First-principles data

O_i near the SiO<sub>2</sub>/Si<sub>0.5</sub>Ge<sub>0.5</sub>(001) interface, Si<sub>0.5</sub>Ge<sub>0.5</sub> coherently strained to Si (1.0 Å into the Si0.5Ge0.5 from interface 2, bonded to 2 Si at charge 0) was studied in HISS (remark: one site in one model; shallow levels aren't counted), where its defect charge q stable over the whole Si<sub>0.5</sub>Ge<sub>0.5</sub> bandgap equals 0.00 e.